clean Pt(111), surface Pt atom (bonded to 9 Pt, and to N of the adsorbate; 0.2 Å above the adsorbate-free surface's top heavy atom; one of 2 alike) beside the adsorbed product of the step Ti(NMe2)4 → Ti(NMe2)3* + NMe2*, surface coverage 0.94 nm⁻²
functional: r2SCAN ΔSCF on r2SCAN+rVV10 geometries
remark: its lab check passed, but had no case like this; the program warned about the relaxation's electronic state; the product may have lower forms
core-level Pt 4f7/2 binding energy (from the Fermi level, calibrated to one measured line): 71.22 eV
core-level Pt 4f7/2 binding-energy shift (relative to the substrate's own line): 0.15 eV
initial-state part of the Pt 4f7/2 shift (relative to the substrate's own line): 0.03 eV
final-state (screening) part of the Pt 4f7/2 shift (relative to the substrate's own line): 0.12 eV